At the r2SCAN+rVV10 level, O3-potassium chromium disulfide shows a calculated minimum direct band gap of 1.96 eV. At the r2SCAN+U level, Nd₂FeO₅ [No. 5] shows a cell volume per atom of 14.2 Å³/atom. At the DFT (PBE) level, mercury (Hg) [No. 191] (non-spin-polarized) shows a density of 11.26 g/cc, an E_coh per atom of 0.18 eV per atom and a Fermi-level density of states of 0.14 per eV per atom. Experimentally, Hg (solid, R-3m) has a density of 14.19 g/cm³ (frozen solid) and a cohesive energy of 0.694 eV per atom (at melting point). At the r2SCAN+rVV10 level, BaZn₂N₂ [No. 139] shows a formation energy of -0.40 eV per atom. At the r2SCAN meta-GGA level, Be2OF2 [I-4m2] shows a formation energy of -3.23 eV per atom. According to r2SCAN meta-GGA, sodium orthosilicate (Na₄SiO₄) [No. 2] has a density of 2.69 g/cc, a ΔE vs. competing phases of -71 meV atom⁻¹ and an E_coh per atom of 4.54 eV per atom. Measurements on it find a density of 2.5 g/cm³. At the HSE06 hybrid DFT level, Li₃TaS₄ [No. 13] shows a calculated minimum direct band gap of 2.36 eV, a density of 4.03 g/cc and a ΔE vs. competing phases of -38 meV atom⁻¹. According to DFT (PBE), KBiF₄ [No. 141] has a density of 5.29 g/cc, a ΔE vs. competing phases of 6 meV atom⁻¹ and an E_coh per atom of 3.91 eV per atom. According to DFT (PBE), Hf₄Os₃Ir₂Sb₄ [No. 215] has a cell volume per atom of 20.1 Å³/atom. At the r2SCAN meta-GGA level, YMn₃O₅ [No. 11] shows a density of 5.50 g/cc and an E_coh per atom of 5.61 eV per atom. At the r2SCAN meta-GGA level, U4ZrN5 [I4/m] shows a density of 13.08 g/cc, a ΔE vs. competing phases of 30 meV atom⁻¹, an E_coh per atom of 6.74 eV per atom and a Fermi-level density of states of 0.66 per eV per atom. According to rev-vdW-DF2, K₂GeBr₆ [No. 225] has a magnetic moment per atom of 0.00 μ_B/atom. According to r2SCAN meta-GGA, GdAl₂C₂ [No. 164] has a magnetic moment per atom of 1.47 μ_B/atom. At the r2SCAN+rVV10 level, Cs₂K₃Zn₅As₅ [No. 8] shows a magnetic moment per atom of 0.00 μ_B/atom. At the HSE06+D3 level, γ-palladium(II) chloride shows a calculated band gap of 2.12 eV. At the r2SCAN meta-GGA level, LiNiP [No. 129] (non-spin-polarized) shows a formation energy of -0.65 eV per atom.